Simulation summary

P4/nmm LaOBr(001)/Im-3m Mo(100) interface by r²SCAN+rVV10 (remark: this method missed its lab check) => zero-frequency relative permittivity of the film's bulk crystal in the out-of-plane direction 11.1, ion-clamped dielectric constant of the film's bulk crystal perpendicular to the film plane 4.27
I-42d SiO2(001), distorted by relaxation, on Fm-3m HfN(100) by r²SCAN+rVV10 (remark: this method missed its lab check) => zero-frequency relative permittivity of the film's bulk crystal in the out-of-plane direction 4.02, ion-clamped dielectric constant of the film's bulk crystal perpendicular to the film plane 2.21
Fd-3m ZnGa2O4(110)/Fm-3m Ni(110) interface by r²SCAN+rVV10 (remark: this method missed its lab check) => zero-frequency relative permittivity of the film's bulk crystal in the out-of-plane direction 10.5, ion-clamped dielectric constant of the film's bulk crystal perpendicular to the film plane 3.87
I-42m Zr3GeO8(001)/Fm-3m TaN(100) interface by r²SCAN+rVV10 (remark: this method missed its lab check) => zero-frequency relative permittivity of the film's bulk crystal in the out-of-plane direction 15.7, ion-clamped dielectric constant of the film's bulk crystal perpendicular to the film plane 4.56